Calculated properties

When Mo1 S2 Se2 V1 in P3m1, trigonal ((0001) in-plane biaxial strain of -1.2%) is calculated with DFT (LDA) (remark: doubtful: the average over energy may be far from the value at the Fermi level itself, and can even change the other way), the density of states within about 0.2 eV of the Fermi energy is 0.425 states/eV per atom and the spin polarisation of the electronic states near the Fermi level is -15.58 %.
When Ca1 Si2 in P6/mmm, hexagonal (cell parameters taken from BaSi2) is calculated with WC, the density of states within about 0.2 eV of the Fermi energy is 0.565 states/eV per atom and the average Fermi velocity is 7.220 10⁵ m/s.